compound, case, functional, remark, result
reaction IrCl4(g) → IrCl3(g) + Cl(g), -, B2GP-PLYP-D3(BJ)//ωB97X-D3(BJ), not checked against measurements, bond dissociation energy at 0 K 2.26 eV
a free-standing (100) film of 8 cation layers cut from tetragonal (P42/nmc) ZrO2, "indexed on a 3.6 × 3.6 × 5.2 Å cell, 2×1 cell, bare", r2SCAN+rVV10, "not checked against measurements; the film left that phase as it relaxed, and what it became depends on the search", "mean bond length in cation layer 1 (counted from the surface, mean of both faces) 2.114 Å; mean bond length in cation layer 2 (counted from the surface, mean of both faces) 2.142 Å; mean bond length in cation layer 3 (counted from the surface, mean of both faces) 2.123 Å; mean bond length in cation layer 4 (counted from the surface, mean of both faces) 2.132 Å"
Mo(110) with 0.9 Cl/nm² on the terrace, "etch step *Mo + *Cl → MoCl(g) (the Mo is an adatom, and takes Cl from the terrace), surface area of 1.12 nm² per cell", r2SCAN+rVV10, not checked against measurements; the open-shell product is less sure, reaction energy (to the separated products) 5.54 eV; desorption energy of the gaseous product 5.04 eV
alpha-quartz silicon(IV) oxide, "nearest-neighbor Ge_Si–F_i pair, charge -1, atom: Ge with 4 O at 1.78 to 1.83 Å and 1 F at 1.84 Å, part of the defect", HSE06 ΔSCF on r2SCAN geometries, such values missed their lab check, core-level Ge 2p binding-energy shift (relative to Ge on Si's site at charge 0) -1.63 eV